Calculated properties

compound & case & theory & remark & ⁶⁷Zn quadrupolar coupling constant C_Q [MHz] & asymmetry η$_Q$ of the quadrupole coupling tensor \\
\hline
gallium zinc oxide (amorphous, 1 Ga per 5 Zn) & Zn atom (bonded to 4 O; 3.79 Å from the defect) at interstitial H (charge -1; as H on metal; nearest metals Zn at 1.6 Å, Ga at 2.6 Å, Zn at 2.7 Å, Zn at 3.0 Å and Ga at 3.0 Å) & r2SCAN & such values missed their lab check; a learned potential made the glass; usually not the lowest form at this charge; includes a lasting rearrangement of the glass & 10.7 & 0.61 \\